First-principles data

Task: estimate the derived from G0W0@HSE06 result for BaBi2O6 (P-31m).
Answer: G₀W₀ quasiparticle gap opening relative to HSE06 0.82 eV

Q: What does DFT (r2SCAN) give for NbMn2B4 (Immm)?
A: The ρ is 6.58 g/cc, the signed distance to the hull of all other phases (positive above) is -14 meV/atom, the energy of cohesion is 5.98 eV atom⁻¹ and the Fermi-level density of states is 0.25 per eV per atom.

Q: What does DFT (r2SCAN) give for TlCuF4 (I4/mcm)?
A: The cell volume per atom is 14.3 Å^3/atom.

Q: What does DFT (r2SCAN) give for Fe3Sb2 (P-6m2)?
A: The cell volume per atom is 16.9 Å^3/atom.

Task: estimate the DFT (r2SCAN) result for Ca2Ni3Ge (R-3m).
Answer: formation energy per atom -0.31 eV atom⁻¹

Q: What does DFT-PBE give for WRe2B (Pnma)?
A: The net magnetic moment μ is 0.00 μ_B/atom.

Task: estimate the DFT (r2SCAN) result for NpRu2Al (Fm-3m).
Answer: largest local moment 3.04 μ_B, μ_0M_s 0.50 T, magnitude of the spin polarization at the Fermi level 26 % and energy change from FM to the most stable non-FM ordering 185 meV per magnetic atom

In experiments on AgCl (Fm-3m), the cohesive energy is 545 kJ/mol (heats of formation). In experiments on AgCl (cerargyrite, Fm-3m), the density is 5.55 g/cm³ (298 K).
Task: estimate the DFT-PBE result for AgCl (P6_3/mmc).
Answer: ρ 4.51 g/cc, signed distance to the hull of all other phases (positive above) 12 meV/atom and energy of cohesion 2.44 eV atom⁻¹

Task: estimate the r2SCAN+rVV10 result for Na2WCl6 (P2_1/c).
Answer: cell volume per atom 23.3 Å^3/atom

Q: What does r2SCANh give for 3R-CuAlO2?
A: The formation energy per atom is -2.33 eV atom⁻¹.

Task: estimate the DFT (r2SCAN) result for CsNaCaSiO4 (I-4).
Answer: net magnetic moment μ 0.00 μ_B/atom

Q: What does r2SCAN+D4 give for LaAcBiI5 (C2/m)?
A: The formation energy per atom is -1.58 eV atom⁻¹.